First-principles data

Within DD-r2SCANH, Cd5SSeTe3 (R3m) (uniaxial strain ε = -1.6% along [0001]) is found to have a theoretical minimum direct energy gap of 1.369 eV.